Relaxed structures from a DFT study of an O vacancy near the interface of HfSiO4 on Si(001)

They can include metastable forms and reference structures, such as a clean host or a free molecule. Learned potentials proposed many of the starting structures, and made any amorphous part.

A periodic cell (H4Hf19O87Si123, charge +1, net moment 1 μB), relaxed in r2SCAN:
233
Lattice="10.8885 0 0 0 10.8885 0 -1.2979 0.0441 32.6726" pbc="T T T"
O 9.326 1.385 0.037
O 1.245 4.03 0.008
O 3.791 6.764 0.079
Si 0.203 5.212 0.537
Si 4.93 5.657 0.541
Si 8.166 2.446 0.558
Si 2.747 7.915 0.588
Si 5.756 10.291 0.609
Si 10.41 0.338 0.701
Si 2.278 2.917 0.697
Si 7.491 8.621 0.687
Si 9.33 4.124 1.745
Si 6.59 1.267 1.835
Si 6.525 6.828 1.842
Si 3.901 9.53 1.847
Si 3.86 4.096 1.938
Si 9.255 9.568 1.903
Si 1.081 1.436 2.03
Si 1.183 6.798 1.951
Si 7.946 5.46 3.124
Si 5.237 2.674 3.187
Si 10.64 8.18 3.208
Si 2.508 10.888 3.205
Si 7.942 0.028 3.319
Si 10.604 2.825 3.3
Si 2.53 5.459 3.341
Si 5.162 8.12 3.284
Si 6.598 4.085 4.528
Si 3.847 1.362 4.582
Si 9.265 6.809 4.557
Si 1.131 9.539 4.571
Si 6.542 9.525 4.615
Si 9.277 1.421 4.651
Si 1.107 4.129 4.659
Si 3.848 6.816 4.7
Si -0.226 0.026 5.935
Si 5.243 5.427 5.948
Si 7.912 8.155 5.945
Si 5.18 0.009 5.96
Si 2.477 2.718 5.95
Si 7.909 2.763 5.974
Si 10.612 5.487 5.967
Si 2.459 8.196 5.982
Si 1.117 1.368 7.332
Si 6.543 1.384 7.306
Si 3.845 4.09 7.294
Si 9.267 4.118 7.34
Si 1.085 6.838 7.321
Si 6.566 6.8 7.338
Si 9.28 9.546 7.277
Si 3.819 9.554 7.345
Si 2.468 5.463 8.63
Si 7.908 10.896 8.632
Si 2.463 0.019 8.707
Si -0.26 2.737 8.677
Si 5.189 2.74 8.662
Si 7.913 5.458 8.716
Si -0.272 8.197 8.663
Si 5.181 8.17 8.682
Si 3.844 1.397 10.033
Si 9.233 1.368 10.017
Si 1.123 4.117 10.013
Si 3.792 6.811 10.034
Si 9.267 6.852 10.046
Si 1.081 9.531 10.047
Si 6.562 9.546 10.026
Si 6.524 4.092 10.058
Si 5.202 0.03 11.374
Si 7.86 2.696 11.403
Si 2.502 2.779 11.371
Si -0.241 5.487 11.361
Si 5.153 5.468 11.399
Si 2.433 8.164 11.413
Si 7.896 8.189 11.415
Si -0.309 10.889 11.367
Si 1.108 1.379 12.616
Si 9.251 4.116 12.647
Si 3.837 9.556 12.705
Si 6.5 1.35 12.838
Si 3.831 4.12 12.815
Si 1.074 6.811 12.814
Si 6.499 6.835 12.759
Si 9.234 9.558 12.797
Si -0.235 2.749 13.908
Si 2.445 0.042 13.981
Si 7.861 5.405 14.024
Si 5.161 8.244 14.132
Si 5.151 2.738 14.22
Si 2.466 5.475 14.187
Si -0.321 8.177 14.162
Si 7.851 10.861 14.212
Si 9.321 1.451 15.295
Si 1.04 4.038 15.392
Si 9.086 6.822 15.433
Si 1.151 9.585 15.391
Si 3.659 1.376 15.493
Si 6.593 4.08 15.54
Si 3.843 6.871 15.543
Si 6.503 9.498 15.685
Si -0.118 0.213 16.616
Si -0.516 5.282 16.575
Si 5.61 5.865 16.696
Si 8.326 2.975 16.759
Si 2.71 8.524 16.806
Si 4.867 10.785 16.829
Si 2.009 2.463 16.857
Si 7.294 7.539 16.859
O 9.345 4.185 17.253
O 0.896 1.298 17.435
O 3.808 9.64 17.551
H 9.995 10.33 17.618
O 0.302 6.128 17.704
O 5.304 0.82 18.128
O 8.109 2.064 18.079
H 5.253 5.502 18.091
O 2.369 3.027 18.341
O 2.013 8.211 18.272
O 7.568 7.532 18.495
Hf 0.524 7.174 19.293
O 3.071 0.644 19.615
Si 4.701 1.004 19.606
O -0.444 0.474 19.81
O 9.824 8.555 19.764
Hf 3.116 9.411 19.841
Hf 8.719 1.754 19.914
Hf 1.426 2.097 19.857
O 9.727 5.891 20.001
O 4.103 7.739 20.03
O -0.238 3.238 20.093
O 7.413 0.395 20.309
O 4.999 2.441 20.263
O 4.239 5.052 20.269
Hf 8.168 7.286 20.33
O 1.181 9.269 20.303
O 1.875 6.309 20.374
O 8.213 3.662 20.464
Si -0.328 9.862 20.455
O 5.103 10.526 20.477
Si 9.63 4.386 20.689
Si 3.463 6.407 20.713
O 2.578 3.155 21.04
Si 4.114 3.614 21.007
O 7.476 8.966 21.271
Si 6.524 10.342 21.402
O 6.928 6.253 21.672
O 1.279 0.966 21.832
O -0.753 9.935 22.018
O 9.17 1.698 22.124
O 3.077 9.755 22.069
O 9.906 4.705 22.265
O 3.62 6.661 22.296
O 9.197 7.34 22.385
O 4.765 3.884 22.508
O 5.604 9.181 22.65
Si 2.565 0.312 22.651
O 6.797 0.469 22.673
O 3.742 1.356 22.922
Si 7.856 1.61 23.128
Hf -0.314 0.458 23.208
Si 9.577 5.984 23.211
Hf 7.232 7.968 23.171
Hf 6.407 5.057 23.289
O 6.994 2.944 23.439
Hf 4.032 8.173 23.425
O 1.936 7.98 23.943
O 1.723 0.043 24.036
O 8.164 5.766 24.021
O 5.644 6.923 23.963
Hf 4.703 2.551 24.172
O -0.03 6.105 24.183
O 8.765 0.981 24.358
O 7.714 9.04 24.71
Si 1.274 6.768 24.845
O -0.399 10 24.813
O 5.503 0.97 25.083
O 2.467 5.701 25.142
O 5.646 4.344 25.159
O 3.207 3.172 25.374
Hf 1.447 9.43 25.495
O 3.622 9.035 25.609
Hf 8.734 10.278 25.741
Si 2.689 4.475 26.184
O 0.883 7.638 26.157
Si 5.801 0.9 26.642
O -1.007 1.082 26.91
O 1.247 4.323 26.948
O 7.364 0.522 26.976
Hf 5.736 4.272 27.144
Si 4.269 9.133 27.1
O 1.286 10.533 27.142
O 5.596 2.38 27.222
O 5.491 8.078 27.339
O 3.749 4.844 27.42
O 9.087 9.155 27.351
O 4.894 10.648 27.359
Si 0.311 0.723 27.746
O 7.624 4.666 27.705
O 1.275 1.977 28.254
O 3.249 9.081 28.378
Hf 8.49 1.073 28.626
Hf 0.652 4.075 28.738
O 9.609 3.128 28.798
Si 8.648 4.492 28.936
Si 5.928 7.85 28.926
Si 8.644 8.868 28.858
O -0.945 5.524 29.044
O 7.562 7.65 28.994
O -0.444 0.352 29.167
O 3.903 1.388 29.207
O 5.313 3.944 29.438
O 5.023 6.606 29.415
Si 2.398 1.776 29.507
O 8.112 10.245 29.512
O 7.123 2.039 29.602
O 1.579 5.739 29.696
O -0.836 8.501 29.716
Hf 3.73 5.167 29.832
O 5.622 9.191 29.752
Hf 4.062 10.352 29.763
O 2.265 3.35 29.924
O 1.87 0.408 30.284
Si 6.543 3.352 30.345
O 7.781 4.437 30.303
Hf -0.012 6.783 30.462
Hf 0.236 10.112 30.724
O 4.015 5.122 31.722
O 0.887 8.361 31.655
O 4.028 10.472 31.703
O -1.205 6.138 31.801
O 6.131 3.054 31.863
H 6.604 8.286 31.98
O -0.893 10.734 32.067
H 1.606 2.231 32.231

A periodic cell (H4Hf19O87Si123, charge +2), relaxed in r2SCAN:
233
Lattice="10.8885 0 0 0 10.8885 0 -1.2979 0.0441 32.6726" pbc="T T T"
O 9.346 1.384 0.035
O 1.263 4.021 0.008
O 3.789 6.753 0.077
Si 8.184 2.446 0.546
Si 0.226 5.208 0.525
Si 4.942 5.653 0.521
Si 2.757 7.921 0.562
Si 5.771 10.289 0.588
Si 10.431 0.335 0.688
Si 2.301 2.911 0.689
Si 7.509 8.619 0.667
Si 9.346 4.126 1.732
Si 6.606 1.266 1.822
Si 6.537 6.83 1.824
Si 3.914 9.531 1.832
Si 3.88 4.094 1.928
Si 1.2 6.803 1.939
Si 9.271 9.564 1.887
Si 1.1 1.433 2.022
Si 7.957 5.46 3.115
Si 5.256 2.674 3.18
Si 10.656 8.179 3.201
Si 2.522 10.885 3.204
Si 7.958 0.025 3.308
Si 10.622 2.826 3.291
Si 2.547 5.46 3.331
Si 5.178 8.124 3.272
Si 6.613 4.084 4.521
Si 9.278 6.809 4.547
Si 3.864 1.365 4.575
Si 9.294 1.42 4.637
Si 1.122 4.128 4.648
Si 1.144 9.535 4.565
Si 6.556 9.524 4.605
Si 3.866 6.819 4.688
Si -0.211 0.026 5.933
Si 2.49 2.721 5.949
Si 5.259 5.428 5.945
Si 7.924 8.157 5.942
Si 5.199 0.007 5.959
Si 7.925 2.763 5.969
Si 10.629 5.485 5.963
Si 2.474 8.195 5.981
Si 1.129 1.37 7.331
Si 6.558 1.385 7.303
Si 3.859 4.091 7.292
Si 9.282 4.117 7.338
Si 1.099 6.839 7.318
Si 6.579 6.802 7.337
Si 9.294 9.546 7.275
Si 3.836 9.553 7.343
Si 2.481 5.463 8.635
Si 7.922 10.897 8.636
Si 2.476 0.019 8.71
Si -0.246 2.738 8.683
Si 5.204 2.742 8.664
Si 7.927 5.457 8.719
Si -0.258 8.198 8.665
Si 5.196 8.172 8.688
Si 3.858 1.399 10.034
Si 9.247 1.368 10.021
Si 1.136 4.117 10.018
Si 3.806 6.813 10.038
Si 9.282 6.852 10.047
Si 1.093 9.531 10.049
Si 6.575 9.547 10.03
Si 6.537 4.092 10.06
Si 5.215 0.032 11.382
Si 7.872 2.697 11.411
Si 2.516 2.779 11.379
Si -0.227 5.487 11.369
Si 5.165 5.467 11.406
Si 2.445 8.165 11.42
Si 7.911 8.189 11.421
Si -0.295 10.889 11.374
Si 1.12 1.38 12.622
Si 9.264 4.116 12.653
Si 3.85 9.556 12.711
Si 6.512 1.353 12.845
Si 3.844 4.121 12.823
Si 1.087 6.812 12.821
Si 6.511 6.835 12.764
Si 9.248 9.557 12.804
Si -0.223 2.749 13.919
Si 2.457 0.042 13.992
Si 7.872 5.406 14.034
Si 5.173 8.243 14.142
Si 5.163 2.74 14.23
Si 2.478 5.475 14.197
Si -0.308 8.177 14.171
Si 7.864 10.861 14.219
Si 9.332 1.45 15.303
Si 1.052 4.039 15.402
Si 9.099 6.823 15.441
Si 1.162 9.583 15.398
Si 3.674 1.377 15.502
Si 6.603 4.083 15.55
Si 3.854 6.87 15.553
Si 6.515 9.5 15.69
Si -0.108 0.209 16.624
Si -0.503 5.285 16.588
Si 5.62 5.867 16.708
Si 8.337 2.975 16.77
Si 2.722 8.524 16.82
Si 4.881 10.785 16.838
Si 2.02 2.462 16.867
Si 7.307 7.542 16.868
O 9.355 4.187 17.256
O 0.908 1.296 17.431
O 3.823 9.639 17.549
H 10.004 10.325 17.625
O 0.318 6.135 17.707
O 5.318 0.819 18.133
O 8.121 2.06 18.083
H 5.264 5.506 18.103
O 2.38 3.026 18.348
O 2.022 8.216 18.28
O 7.581 7.534 18.498
Hf 0.535 7.175 19.306
O 3.083 0.643 19.616
Si 4.713 1.003 19.612
O -0.433 0.473 19.813
O 9.833 8.556 19.768
Hf 8.731 1.752 19.922
Hf 1.439 2.1 19.873
Hf 3.127 9.412 19.865
O 9.74 5.891 20.003
O 4.116 7.74 20.03
O -0.226 3.237 20.096
O 7.422 0.396 20.315
O 5.01 2.441 20.264
O 4.253 5.051 20.267
Hf 8.181 7.286 20.337
O 1.189 9.263 20.314
O 1.888 6.309 20.378
O 8.225 3.662 20.466
Si -0.32 9.862 20.462
O 5.113 10.524 20.483
Si 9.642 4.385 20.692
Si 3.478 6.407 20.714
O 2.592 3.158 21.047
Si 4.129 3.616 21.008
O 7.489 8.965 21.275
Si 6.535 10.339 21.407
O 6.939 6.253 21.672
O 1.292 0.966 21.834
O -0.744 9.938 22.024
O 9.18 1.699 22.127
O 3.087 9.754 22.072
O 9.921 4.704 22.267
O 3.636 6.66 22.297
O 9.21 7.338 22.386
O 4.779 3.885 22.508
Si 2.577 0.312 22.655
O 6.809 0.465 22.68
O 5.615 9.177 22.653
O 3.756 1.354 22.92
Si 7.865 1.609 23.13
Hf -0.302 0.462 23.211
Si 9.59 5.982 23.214
Hf 7.245 7.965 23.174
Hf 6.42 5.057 23.285
O 7 2.939 23.445
Hf 4.047 8.167 23.43
O 1.949 7.979 23.946
O 1.735 0.045 24.039
O 8.175 5.765 24.021
O 5.657 6.919 23.967
Hf 4.72 2.546 24.169
O -0.017 6.104 24.188
O 8.776 0.984 24.361
O 7.72 9.037 24.715
Si 1.287 6.766 24.847
O -0.389 10.001 24.815
O 5.507 0.962 25.09
O 2.485 5.702 25.142
O 5.658 4.344 25.156
O 3.227 3.17 25.376
Hf 1.456 9.427 25.492
O 3.634 9.037 25.613
Hf 8.741 10.28 25.733
Si 2.706 4.473 26.179
O 0.899 7.636 26.16
Si 5.809 0.899 26.645
O -0.994 1.088 26.908
O 1.262 4.319 26.942
O 7.373 0.517 26.979
Hf 5.75 4.272 27.133
Si 4.281 9.131 27.099
O 1.303 10.53 27.144
O 5.612 2.38 27.226
O 5.507 8.081 27.339
O 9.103 9.164 27.347
O 3.762 4.843 27.423
O 4.904 10.648 27.375
Si 0.326 0.723 27.736
O 7.637 4.669 27.699
O 1.287 1.976 28.255
O 3.266 9.077 28.385
Hf 8.502 1.073 28.618
Hf 0.666 4.07 28.727
O 9.623 3.134 28.793
Si 8.659 4.495 28.927
Si 5.948 7.852 28.922
Si 8.659 8.874 28.851
O -0.934 5.532 29.031
O 7.583 7.651 28.992
O -0.43 0.35 29.16
O 3.915 1.397 29.21
O 5.329 3.946 29.436
O 5.04 6.611 29.415
Si 2.411 1.781 29.508
O 8.133 10.248 29.517
O 7.141 2.04 29.602
O 1.592 5.743 29.688
O -0.814 8.504 29.702
Hf 4.092 10.356 29.742
Hf 3.749 5.169 29.81
O 5.648 9.193 29.754
O 2.271 3.354 29.923
O 1.881 0.415 30.293
Si 6.561 3.356 30.337
O 7.799 4.442 30.299
Hf 0.002 6.782 30.427
Hf 0.256 10.121 30.705
O 0.906 8.361 31.628
O 4.026 5.122 31.708
O 4.039 10.47 31.689
O -1.159 6.137 31.791
O 6.148 3.057 31.858
H 6.624 8.283 31.962
O -0.863 10.736 32.062
H 1.633 2.222 32.23

A periodic cell (H4Hf19O87Si123), relaxed in r2SCAN:
233
Lattice="10.8885 0 0 0 10.8885 0 -1.2979 0.0441 32.6726" pbc="T T T"
O 9.355 1.373 0.074
O 1.275 4.013 0.067
O 3.706 6.784 0.151
Si 0.221 5.201 0.524
Si 4.926 5.737 0.465
Si 5.7 10.279 0.462
Si 8.191 2.418 0.594
Si 2.628 7.914 0.638
Si 7.494 8.661 0.625
Si 10.455 0.301 0.684
Si 2.339 2.942 0.759
Si 6.564 1.227 1.793
Si 9.351 4.117 1.753
Si 6.535 6.869 1.795
Si 3.882 9.533 1.807
Si 3.912 4.16 1.94
Si 9.243 9.578 1.899
Si 1.103 1.434 2.027
Si 1.149 6.764 2.016
Si 7.944 5.472 3.098
Si 5.256 2.68 3.162
Si 10.613 8.179 3.222
Si 2.522 10.891 3.205
Si 7.915 0.016 3.308
Si 10.63 2.823 3.304
Si 5.168 8.15 3.252
Si 2.55 5.463 3.369
Si 6.611 4.087 4.512
Si 3.862 1.374 4.572
Si 9.277 1.417 4.625
Si 9.253 6.808 4.563
Si 1.135 9.537 4.561
Si 6.538 9.521 4.618
Si 1.13 4.115 4.67
Si 3.87 6.843 4.691
Si -0.222 0.026 5.928
Si 5.256 5.433 5.94
Si 5.191 0.016 5.963
Si 2.493 2.712 5.966
Si 7.926 2.769 5.965
Si 10.628 5.485 5.965
Si 2.471 8.207 5.984
Si 7.908 8.156 5.957
Si 1.124 1.361 7.335
Si 6.561 1.389 7.303
Si 3.863 4.093 7.295
Si 9.286 4.115 7.341
Si 1.101 6.84 7.319
Si 6.573 6.796 7.347
Si 9.293 9.544 7.278
Si 3.832 9.561 7.35
Si 2.484 5.464 8.637
Si 7.925 10.898 8.639
Si 2.473 0.019 8.72
Si -0.242 2.737 8.687
Si 5.211 2.745 8.667
Si 7.931 5.455 8.723
Si -0.253 8.199 8.668
Si 5.194 8.174 8.692
Si 3.864 1.4 10.036
Si 9.254 1.366 10.025
Si 1.144 4.112 10.021
Si 3.81 6.812 10.043
Si 9.291 6.849 10.049
Si 6.581 9.546 10.033
Si 6.546 4.089 10.067
Si 1.099 9.526 10.058
Si 5.221 0.032 11.384
Si 7.884 2.694 11.418
Si 2.529 2.778 11.386
Si -0.218 5.484 11.372
Si 5.175 5.466 11.409
Si 2.454 8.162 11.429
Si 7.921 8.186 11.424
Si -0.285 10.889 11.38
Si 1.135 1.377 12.63
Si 9.279 4.112 12.662
Si 3.863 9.553 12.718
Si 6.521 1.35 12.848
Si 3.861 4.118 12.83
Si 1.1 6.802 12.826
Si 6.526 6.829 12.767
Si 9.262 9.554 12.805
Si -0.201 2.751 13.928
Si 2.471 0.037 14.003
Si 7.884 5.397 14.043
Si 5.195 8.241 14.145
Si 5.181 2.739 14.242
Si 2.496 5.47 14.207
Si -0.293 8.168 14.17
Si 7.877 10.858 14.216
Si 9.346 1.445 15.296
Si 1.078 4.033 15.42
Si 9.113 6.818 15.439
Si 1.179 9.564 15.402
Si 3.691 1.375 15.509
Si 6.629 4.071 15.573
Si 3.88 6.867 15.554
Si 6.544 9.492 15.692
Si -0.102 0.192 16.611
Si -0.477 5.294 16.59
Si 5.647 5.868 16.716
Si 8.378 2.961 16.793
Si 2.754 8.52 16.827
Si 4.914 10.784 16.832
Si 2.035 2.443 16.89
Si 7.34 7.539 16.89
O 9.384 4.192 17.254
O 0.922 1.272 17.387
O 3.865 9.633 17.532
H 10.007 10.324 17.621
O 0.34 6.168 17.685
O 5.363 0.816 18.12
O 8.206 2.034 18.095
H 5.276 5.51 18.108
O 2.076 8.206 18.285
O 2.392 2.988 18.371
O 7.633 7.533 18.506
Hf 0.579 7.166 19.319
O 3.144 0.637 19.616
Si 4.776 0.995 19.611
O -0.331 0.449 19.831
O 9.901 8.558 19.775
Hf 3.191 9.409 19.892
Hf 8.825 1.72 19.955
Hf 1.505 2.092 19.965
O 9.804 5.884 20.012
O -0.126 3.257 20.144
O 4.155 7.726 20.079
O 5.079 2.44 20.242
O 7.497 0.384 20.307
O 4.324 5.038 20.263
O 1.941 6.259 20.339
O 1.259 9.218 20.336
O 8.311 3.637 20.445
Hf 8.23 7.285 20.373
Si -0.242 9.842 20.503
O 5.19 10.531 20.477
Si 9.703 4.385 20.72
Si 3.517 6.37 20.738
Si 4.223 3.609 21.018
O 2.682 3.161 21.089
O 7.579 8.982 21.28
Si 6.607 10.36 21.447
O 7.022 6.221 21.662
O 1.37 0.942 21.869
O 3.161 9.753 22.048
O 9.317 1.661 22.105
O -0.644 9.902 22.064
O 9.941 4.724 22.298
O 3.632 6.582 22.318
O 9.274 7.355 22.354
O 4.876 3.866 22.514
O 5.719 9.242 22.622
Si 2.65 0.289 22.697
O 6.897 0.568 22.659
O 3.815 1.348 22.921
Si 8.004 1.671 23.12
Si 9.638 6.026 23.226
Hf 7.328 7.997 23.205
Hf -0.198 0.392 23.309
Hf 6.522 5.036 23.328
Hf 4.119 8.192 23.347
O 7.313 3.107 23.375
O 5.721 6.963 23.921
O 2.06 7.996 24.005
O 8.226 5.889 24.057
O 1.829 10.885 24.077
Hf 4.554 2.66 24.219
O 0.02 6.184 24.187
O 8.889 1.004 24.352
O 7.817 9.142 24.666
Si 1.322 6.826 24.875
O -0.263 10.014 24.945
O 5.631 1.255 25.042
O 5.591 4.372 25.162
O 2.423 5.672 25.195
O 3.946 9.189 25.218
O 2.988 3.123 25.336
Hf 1.737 9.439 25.703
Hf 8.839 10.334 25.788
Si 2.497 4.405 26.201
O 0.952 7.689 26.196
Si 5.871 1.079 26.612
Si 4.489 9.247 26.754
O 7.421 0.692 26.944
O 1.029 4.305 26.917
O -1.063 1.174 26.95
O 5.626 8.152 27.12
O 1.303 10.804 27.052
Hf 5.658 4.405 27.2
O 5.041 10.709 27.156
O 5.529 2.483 27.295
O 3.543 4.652 27.448
O 8.956 9.188 27.398
O 3.127 9.106 27.601
O 7.59 4.626 27.697
Si 0.247 0.802 27.772
O 1.101 2.062 28.407
O 5.238 6.086 28.65
Hf 8.44 1.073 28.677
Si 5.805 7.614 28.668
Hf 0.56 4.104 28.761
O 9.535 3.145 28.903
Si 8.502 8.889 28.909
Si 8.568 4.505 28.971
O 7.401 7.684 29.02
O -0.506 0.219 29.121
O 3.488 0.961 29.114
O -1.032 5.549 29.057
O 7.903 10.257 29.522
Si 2.246 1.78 29.637
O 5.151 3.764 29.575
O 7.11 2.037 29.693
Hf 3.655 5.087 29.715
O 1.513 5.744 29.683
O 4.871 8.445 29.67
Hf 3.503 9.909 29.689
O -1.008 8.492 29.761
O 2.345 3.402 29.89
O 7.641 4.489 30.304
Si 6.474 3.328 30.403
Hf -0.045 6.863 30.437
O 1.461 0.897 30.732
Hf 0.338 10.123 30.69
O 4.021 5.355 31.602
O 3.958 10.403 31.573
O -1.189 6.078 31.788
O 0.597 8.291 31.849
H 6.634 8.309 31.931
O 6.128 3.075 31.953
O -0.872 10.61 32.14
H 1.786 2.313 32.359

A periodic cell (H4Hf19O87Si123, charge +1, net moment 1 μB), relaxed in r2SCAN:
233
Lattice="10.8885 0 0 0 10.8885 0 -1.2979 0.0441 32.6726" pbc="T T T"
O 1.257 4.029 0.044
O 9.354 1.365 0.063
O 3.753 6.77 0.142
Si 4.958 5.707 0.473
Si 8.185 2.406 0.593
Si 0.191 5.191 0.551
Si 2.674 7.895 0.615
Si 5.754 10.278 0.564
Si 10.454 0.306 0.684
Si 2.316 2.931 0.711
Si 7.519 8.636 0.665
Si 6.595 1.23 1.844
Si 9.338 4.098 1.768
Si 6.55 6.843 1.816
Si 3.891 9.521 1.823
Si 3.917 4.118 1.906
Si 9.274 9.564 1.908
Si 1.111 1.428 2.018
Si 1.164 6.766 1.994
Si 7.949 5.456 3.122
Si 5.258 2.674 3.177
Si 10.64 8.172 3.229
Si 2.525 10.883 3.209
Si 7.952 0.007 3.33
Si 10.632 2.806 3.306
Si 2.562 5.444 3.341
Si 5.173 8.126 3.263
Si 6.61 4.08 4.528
Si 3.865 1.366 4.577
Si 9.294 1.409 4.648
Si 9.267 6.801 4.566
Si 1.145 9.533 4.573
Si 6.549 9.51 4.617
Si 1.136 4.111 4.658
Si 3.87 6.82 4.69
Si -0.211 0.018 5.945
Si 2.494 2.71 5.965
Si 7.928 2.761 5.975
Si 5.257 5.425 5.952
Si 10.636 5.476 5.965
Si 7.916 8.147 5.959
Si 2.478 8.194 5.985
Si 5.199 10.895 5.963
Si 1.129 1.362 7.342
Si 6.56 1.383 7.308
Si 3.86 4.087 7.301
Si 9.288 4.113 7.344
Si 1.101 6.835 7.321
Si 9.293 9.539 7.284
Si 3.837 9.553 7.349
Si 6.575 6.793 7.351
Si 2.482 5.461 8.642
Si 7.923 10.895 8.643
Si 2.477 0.015 8.721
Si -0.243 2.735 8.691
Si 5.208 2.74 8.67
Si 7.931 5.452 8.726
Si -0.255 8.193 8.671
Si 5.196 8.171 8.696
Si 3.861 1.398 10.04
Si 9.249 1.366 10.028
Si 1.138 4.115 10.024
Si 3.806 6.812 10.045
Si 6.577 9.546 10.037
Si 6.541 4.089 10.068
Si 9.285 6.849 10.053
Si 1.095 9.527 10.057
Si 5.217 0.032 11.388
Si 7.876 2.696 11.419
Si 2.522 2.779 11.384
Si -0.224 5.486 11.376
Si 5.169 5.467 11.411
Si 2.447 8.164 11.429
Si 7.914 8.188 11.427
Si -0.292 10.888 11.38
Si 1.125 1.381 12.627
Si 9.266 4.117 12.661
Si 3.853 9.557 12.718
Si 3.849 4.122 12.829
Si 1.09 6.811 12.829
Si 6.515 6.836 12.77
Si 9.251 9.557 12.809
Si 6.513 1.353 12.851
Si -0.216 2.754 13.923
Si 2.46 0.044 13.998
Si 7.875 5.408 14.042
Si 5.178 8.246 14.149
Si 5.167 2.743 14.237
Si 2.484 5.478 14.204
Si -0.305 8.176 14.176
Si 7.866 10.862 14.221
Si 9.335 1.452 15.299
Si 1.056 4.045 15.409
Si 9.099 6.827 15.448
Si 1.166 9.582 15.401
Si 3.675 1.383 15.505
Si 6.609 4.084 15.56
Si 3.861 6.874 15.559
Si 6.521 9.504 15.696
Si -0.109 0.21 16.619
Si -0.497 5.295 16.596
Si 5.627 5.871 16.716
Si 8.348 2.974 16.774
Si 2.728 8.53 16.827
Si 4.887 10.795 16.84
Si 2.02 2.465 16.874
Si 7.312 7.549 16.884
O 9.364 4.19 17.256
O 0.909 1.296 17.412
O 3.832 9.646 17.544
H 10.003 10.33 17.622
O 0.32 6.153 17.706
O 5.322 0.834 18.128
O 8.141 2.048 18.075
H 5.266 5.508 18.109
O 2.032 8.222 18.283
O 2.373 3.032 18.351
O 7.586 7.55 18.508
Hf 0.534 7.19 19.316
O 3.091 0.665 19.611
Si 4.722 1.024 19.611
O -0.411 0.485 19.812
O 9.841 8.578 19.77
Hf 8.748 1.754 19.929
Hf 1.447 2.124 19.907
Hf 3.136 9.434 19.874
O 9.746 5.913 20.011
O -0.198 3.276 20.12
O 4.113 7.759 20.064
O 5.021 2.467 20.249
O 7.433 0.409 20.308
O 4.261 5.072 20.262
O 1.198 9.269 20.312
O 8.239 3.671 20.426
O 1.89 6.315 20.374
Hf 8.178 7.311 20.365
Si -0.308 9.877 20.473
O 5.125 10.555 20.485
Si 9.638 4.407 20.7
Si 3.475 6.415 20.736
Si 4.151 3.639 21.007
O 2.612 3.184 21.059
O 7.506 9.002 21.285
Si 6.543 10.38 21.436
O 6.949 6.264 21.674
O 1.304 0.986 21.832
O -0.72 9.951 22.035
O 9.223 1.715 22.105
O 3.093 9.779 22.053
O 9.867 4.731 22.283
O 3.621 6.638 22.317
O 9.215 7.372 22.371
O 4.795 3.906 22.509
O 5.643 9.254 22.645
Si 2.584 0.332 22.658
O 6.828 0.568 22.662
O 3.757 1.375 22.919
Si 7.906 1.693 23.121
Hf -0.284 0.47 23.237
Si 9.571 6.025 23.221
Hf 7.259 8.013 23.197
Hf 6.434 5.083 23.318
O 7.153 3.094 23.39
Hf 4.053 8.218 23.389
O 1.951 7.984 23.946
O 1.743 0.053 24.034
O 5.659 6.988 23.954
O 8.159 5.878 24.051
Hf 4.585 2.65 24.195
O -0.041 6.142 24.189
O 8.812 1.043 24.35
O 7.748 9.137 24.684
Si 1.265 6.8 24.851
O -0.354 10.044 24.866
O 5.613 1.209 25.038
O 5.565 4.4 25.18
O 2.394 5.679 25.19
O 3.028 3.134 25.337
O 3.745 9.113 25.367
Hf 1.526 9.454 25.542
Hf 8.759 10.358 25.757
Si 2.52 4.412 26.192
O 0.889 7.683 26.16
Si 5.827 1.05 26.611
O 1.061 4.273 26.93
Si 4.389 9.206 26.87
O 7.382 0.659 26.964
O -1.039 1.124 26.951
O 5.606 8.156 27.147
O 1.281 10.619 27.124
O 4.969 10.696 27.148
Hf 5.655 4.4 27.196
O 5.522 2.48 27.265
O 3.558 4.687 27.449
O 9.026 9.217 27.365
O 7.591 4.596 27.705
Si 0.263 0.726 27.776
O 3.222 9.036 27.961
O 1.179 1.978 28.359
Hf 8.443 1.031 28.674
Si 5.877 7.659 28.697
Hf 0.586 4.038 28.76
O 5.211 6.166 28.757
O 9.554 3.088 28.888
O 7.504 7.625 28.933
Si 8.57 8.857 28.858
Si 8.575 4.442 28.965
O 3.697 1.039 29.127
O -1.023 5.484 29.063
O -0.492 0.224 29.157
O 7.961 10.198 29.521
Si 2.354 1.738 29.567
O 5.176 3.761 29.55
O 7.101 1.987 29.681
Hf 3.679 5.072 29.724
O 1.502 5.699 29.714
O -0.921 8.46 29.716
O 5.186 8.65 29.755
Hf 3.716 9.996 29.767
O 2.35 3.348 29.88
O 7.669 4.422 30.31
Si 6.478 3.286 30.396
Hf -0.099 6.761 30.451
O 1.667 0.655 30.574
Hf 0.305 10.072 30.713
O 4.043 5.328 31.604
O 4.052 10.447 31.667
O -1.26 6.086 31.817
O 0.708 8.258 31.751
O 6.113 3.034 31.94
H 6.639 8.311 31.959
O -0.869 10.658 32.085
H 1.673 2.282 32.257
